DFT results

| formula | symmetry | case | method | remark | result |
|---|---|---|---|---|---|
| 4H-SiC | - | diffusion of the Sn$_{\mathrm{Si}}$-Va$_{\mathrm{Si}}$ complex, path: the lowest for long-range travel within one plane, charge 0 | PBEsol | a rival form or path lies close; not checked against measurements | pressure derivative of the migration barrier, dE_m/dP 11.1 Å3 |
| a-SiOₓ (x = 1.75, Si$_{40}$O$_{70}$ model) | - | reaction Si-Si + HF → Si-F + H-Si of one molecule with one Si-Si bond, at one 2.35 Å bond picked for a low product, with the attacked Si bonded to 3 O and 1 Si, and the leaving Si to 3 O and 1 Si at angles of 106°, 111° and 113° to the bond | r2SCAN on r2SCAN+rVV10 geometries | barely checked against measurements; the glass is a bond-switching model; other bonds change too; probably about 0.2 eV too low, to judge by coupled cluster on molecules | TS energy (relative to the isolated molecule and bare glass) 1.31 eV; E$_{TS}$ − E(lowest state of the molecule beside the bond) 1.66 eV |
| Al-terminated L12 Al3Sc(100) roughened by 0.5 monolayer of its own atoms on random lattice sites | - | averaged over 2 configurations, surface cell area 134 Å² | PBEsol + Boltzmann transport | the same calculation in r2SCAN missed its lab check on pure metals | diffuse scattering fraction 1 - p (0 for specular scattering) 0.756; thickness-normalized surface resistivity contribution, Δρ·t per surface, thick film 20.12 μΩ cm nm |
| interstitial Cd in organosilicate glass (SiCOH) with CH$_2$ making up a quarter of the inter-silicon bridges | - | Fermi energy at midgap | PBEsol on r2SCAN geometries | not checked against measurements; the glass is a bond-switching model; no lower charge was tried | stable charge state q 0.00 e |
| gas-phase reaction Nb(NMe2)5 + HF → NbF(NMe2)4 + HNMe2 | - | - | PBE0-D3(BJ) | not checked against measurements | reaction enthalpy at 298 K -104.4 kJ/mol; entropy of reaction at 298 K and 1 bar 52 J/(mol K) |
| α-quartz SiO$_2$ | P3$_2$21, no. 154 | germanium-carbon pair (Ge$_{\mathrm{Si}}$–C$_{\mathrm{O}}$), charge -2, atom: Ge with 3 O at 1.78 to 1.80 Å and 1 C at 1.81 Å, part of the defect | PBEsol ΔSCF on r2SCAN geometries | such values missed their lab check | Ge 2p XPS chemical shift vs. Ge on the Si site (q = 0) -2.75 eV |
| association complex formed by MoO$_2$F$_2$ and BH$_3$ in the gas phase before they exchange ligands to yield MoH(O)$_2$F and BH$_2$F | - | singlet state | ωB97X-D3(BJ) | - | molar entropy at 298 K and 1 bar referenced to the isolated reactants -143.5 J/(mol K); Mo–B bond length (additional bond between the reactants) 2.40 angstrom; bond order (Mayer) of the additional Mo···B bonding interaction between the reactants 0.28; O–B bond length (additional bond between the reactants) 1.50 angstrom; bond order (Mayer) of the additional O···B bonding interaction between the reactants 0.77; Σq_Hirshfeld (atoms of reactant 1) 0.10 e |
| parallel bilayer of H-MoTe2 in AbA AbA stacking | - | biaxial strain of +2%, stacking sequence read from the bottom up, capital letters denote anions | optB86b-vdW | not checked against measurements; sensitive to the choice of valence shells | relative energy with respect to AbA BcB stacking 99.43 meV per unit cell; vdW gap d$_{vdW}$ (atomic plane to atomic plane) 4.169 angstrom |
| anatase TiO2 with 1 Zr for Ti in 8 formula units | - | (101) film at 0% biaxial strain, space group P-42m, the ideal anatase cell's axes, single domain at 0 K and fixed strain | LDA | the same calculation in r2SCAN+rVV10 missed its lab check | out-of-plane ε$_r$ between E = −1 and +1 MV/cm 56.8; electric-field-induced polarisation at 1 MV/cm along the stiffer of the two film-normal directions 4.86 μC/cm2; stored energy density at an out-of-plane field of 1 MV/cm in the stiffer direction 2.38 J/cm³ |
| Al-for-Si substitution in the Ru(0001)/a-SiO$_2$/Ru(0001) stack (excess O: 1.1 nm⁻²) | - | N = 10.5×10¹³ cm⁻², a-SiO$_2$ site coordinated to 4 O, 10.3 Å from the electrode's outermost plane at interface 1 | r2SCAN | one site in one model | charge state adopted at the electrode's Fermi energy -1 e; number of electrons the electrode gains from the defect, from Bader analysis -0.53; Q$_{Bader}$(Al) 2.59 e; shortest bond length of the Al atom, to O 1.7 angstrom |
| MgO | Fm-3m | Cu on Mg's site, in its lowest form at each charge | HSE06 | the supercell may bias an open shell's anisotropy; not checked against measurements | isotropic elastic dipole in charge state +1 with the Fermi level at the VBM (positive for lattice expansion) -1.4 eV |
| surface reaction Rh(CH$_2$CHCH$_2$)$_3$(a) → Rh(CH$_2$CHCH$_2$)$_2$(a) + CH$_2$CHCH$_2$(a) on Si-terminated MnP-structured RhSi(011) (axes b < a < c) | - | - | optB88-vdW//rev-vdW-DF2 | this method puts whole depositions too far uphill | reaction energy with each species adsorbed separately -2.18 eV |
| H-passivated Si(111) surface with one H bonded to each top-layer Si | - | band of the rock of CH3 bonded to N (mixed with the rock of CH3 bonded to C; the higher in wavenumber of 2 such; 3 modes per cell) at the reacting site after the step Si-H* + Hf(NEtMe)4 → Si-Hf(NEtMe)3* + HNEtMe, 1.2 nm² supercell | rev-vdW-DF2 | the product may have lower forms | mean harmonic wavenumber weighted by IR intensity 1200 1/cm |
| polar orthorhombic Hf$_{0.5}$Zr$_{0.5}$O$_2$ (space group 29) with a cation-site Ce fraction of 12.5% | - | film orientation (111), -2% biaxial strain, Hf$_{14}$Zr$_{14}$Ce$_4$O$_{64}$ simulation cell, one quasi-random structure | r2SCAN+rVV10 | not checked against measurements | direction-averaged clamped-strain static permittivity 24.8; static dielectric constant perpendicular to the film plane at constant strain 26.1; ε$_∞$ (mean) 5.17; static dielectric constant along the long a axis at fixed strain 21.2; clamped static relative permittivity along b 25.5; static dielectric constant along the polar c axis at fixed strain 27.8 |
| defect complex of an oxygen vacancy and an added chlorine atom near the a-Al$_2$O$_3$/a-InGaZnO$_4$ heterointerface | - | in the amorphous Al$_2$O$_3$, 1.2 Å away from interface 1 | HSE06 | one site in one model | total spin magnetisation in charge state +1 0.00 Bohr magnetons; Cl–Ga bond length, the shortest bond of the Cl atom, in charge state +1 2.217 angstrom; intrinsic atomic orbital charge, Cl atom, q = +1 -0.12 e |
| cleavage of free WOI⁺ into WO and I with the charge retained on the I fragment | - | - | ωB97M-V//ωB97X-D3(BJ) | not checked against measurements; includes a large, rough spin-orbit shift; a ground state's spin is unsure | energy change on dissociation at 0 K 5.01 eV |
| gaseous Ta(O)Me2⁻ | - | singlet, anion of: dimethyloxotantalum | ωB97X-D3(BJ) | - | zero-point energy correction 1.894 eV |
| gas-phase reaction WCl3(NMe2)3 → WCl3(NMe2)2 + NMe2 | - | - | a collision-limit estimate on ωB97M(2)//PBE0-D3(BJ) | not checked against measurements | log₁₀ of the upper-bound high-pressure-limit rate coefficient in s⁻¹ at 200 °C -4.3; log₁₀ of the upper-bound high-pressure-limit rate coefficient in s⁻¹ at 300 °C 0.0; log₁₀ of the upper-bound high-pressure-limit rate coefficient in s⁻¹ at 400 °C 3.0 |
| the reaction H2O* → OH* + H* on Al-terminated Al3Ta(110) | - | - | harmonic transition-state theory on optB88-vdW//rev-vdW-DF2 | the same calculation in rev-vdW-DF2 missed its lab check on barriers | log₁₀ of the forward rate constant k$_f$ (s⁻¹) at 200 °C 8.5; log₁₀ of the forward rate constant k$_f$ (s⁻¹) at 300 °C 9.2; log₁₀ of the forward rate constant k$_f$ (s⁻¹) at 400 °C 9.7; 300 °C reverse rate constant per site at unit coverages, log10(k/s⁻¹) 0.9; base-10 logarithm of the reactive sticking coefficient at 300 °C -1.6 |
| isolated neutral Cs–La atom pair | - | state: lowest found, energy reference: free atoms | scalar-relativistic r2SCAN | not checked against measurements; r2SCAN's free La atom has a configuration that isn't the lowest in CCSD(T) | two-body interaction energy at 1.2 Å separation 171.0 eV; two-body interaction energy at 1.3 Å separation 123.6 eV; two-body interaction energy at 1.4 Å separation 89.71 eV; two-body interaction energy at 1.5 Å separation 64.67 eV; two-body interaction energy at 1.6 Å separation 46.30 eV; two-body interaction energy at 1.8 Å separation 23.59 eV |
| bare Mo(110) surface | - | reacted MoOCl4 (split into ClMoO (on Mo) and 3 × Cl (on Mo)), at a coverage of 0.89/nm² | r2SCAN on r2SCAN+rVV10 geometries | other products may be lower | work function of the adsorbate-covered surface 4.31 eV |
| single Fe atom on S-deficient freestanding monolayer GaS, one S atom removed from the top surface | - | adsorbed from below | r2SCAN+rVV10 | - | atoms-in-molecules (AIM) charge on Fe 0.78 e; μ_Fe (Hirshfeld) 2.97 Bohr magnetons; net spin moment 4 Bohr magnetons; nearest-neighbour Fe–S distance 2.23 angstrom; nearest-neighbour Fe–Ga distance 2.33 angstrom |
| lone Cu atom on a substrate-free pristine 1T-HfS$_2$ single layer | - | - | r2SCAN+rVV10 | this method missed its lab check | maximum binding energy over all sites, relative to the free atom (positive = bound) 2.89 eV; energy of the Cu atom at its global minimum site, bulk Cu as reference 1.24 eV |
| reaction Si(CH$_3$)$_3$(OSiH$_3$) + H$_3$PO$_4$ → Si(CH$_3$)$_3$(OP(O)(OH)$_2$) + SiH$_3$(OH) in aqueous solution | - | solutes in molecular (undissociated) form, 1 M in pure water, implicit solvation only | ωB97M-V/SMD//B3LYP-D4 | checked against only a few measurements | ΔG$_{rxn}$ at 25 °C -2.2 kJ/mol; electronic reaction energy ΔE -6.3 kJ/mol |
| monoclinic (P21/c) HfO2 with Cd on 3.12% of the cation sites and compensating vacancies on 1.56% of the O sites | - | stress-free, one quasi-random Hf31CdO63 cell | r2SCAN | not checked against measurements | ε$_∞$ (mean) 4.52 |
| LiZnGe | P-6m2, no. 187 | r²SCAN geometry | PBEsol + Boltzmann transport with a constant relaxation time | the same calculation in r2SCAN missed its lab check on Hall coefficients for a constant mean free path; so anisotropic that a polycrystal's value can lie far from the mean | ordinary low-field Hall coefficient R$_H$ for B ∥ a at 295 K (negative for electrons) 5.58 ×10⁻¹⁰ m³/C; 295 K low-field ordinary Hall coefficient (B along c, electrons negative, holes positive) 4.24 ×10⁻¹⁰ m³/C; ordinary R$_H$ at 295 K (low-field limit, directional average, negative if electron-like) 5.13 ×10⁻¹⁰ m³/C |
| NH$_3$-mediated Si–O bond hydrolysis in SiF$_3$–OSiH$_3$ (SiO$_2$ cluster model) in water | - | 1 M etchant, 3 more waters treated explicitly, associative channel | ωB97M-V/C-PCM//B3LYP-D4 | this method missed its lab check; the change with temperature is unreliable | log10(k$_{Eyring}$/s⁻¹) per bond at 80 °C with 1 mol/L etchant 2.3 |
| the aqueous conversion of [VF4(H2O)2]⁻ (octahedral, triplet) to [VF4(H2O)]⁻ (trigonal bipyramidal, triplet) | - | balanced by liquid water | LC-ωPBE-D3(BJ)/SMD//B3LYP-D4 with no outer waters | not checked against measurements | standard Gibbs energy difference (products − reactants) at 25 °C 4.6 kJ/mol |
| freestanding HfO$_2$ membrane with (-111) faces and 6 cation layers, derived from the monoclinic P21/c polymorph | - | no surface passivation, Gd incorporated on Hf sites of the uppermost cation layer, 2 per 44 Å² cell along with 1 oxygen vacancy | r2SCAN+rVV10 | not checked against measurements | mean effective co-ordination number of gadolinium 5.45; average Gd bond length 2.271 angstrom; mean Bader charge q$_B$ of gadolinium 2.11 e; closest Gd···Gd contact distance 3.51 angstrom; separation of the closest Gd–V_O pair 2.09 angstrom; change in bond vectors far from the dopant atoms (mean) 0.01 angstrom |
| MoOBr$_4$(ads) → MoBr$_4$(ads) + O(ads) on Si-terminated tetragonal MoSi$_2$(112) | - | - | rev-vdW-DF2 | this method missed its lab check; a lower path, on which other bonds change too, may exist; only an estimate, as no saddle converged | energy of the activated complex relative to the reactant in the gas phase -3.12 eV |
| gaseous CCl2I2 | - | name: dichlorodiiodomethane | ωB97M-V//ωB97X-D3(BJ) | - | ionisation energy (vertical) 9.40 eV |
| tetragonal PbTiO$_3$ | - | sulfur substituting for oxygen, Wyckoff 1b site, 1-fold coordinated by Ti, mean neighbour distance 1.76 Å | HSE06 | - | minimum S–O interatomic distance in charge state +6 1.51 angstrom; off-center displacement of S (charge state +6) 2.08 angstrom; minimum S–Ti interatomic distance in charge state 0 2.27 angstrom; off-center displacement of S (charge state 0) 0.04 angstrom |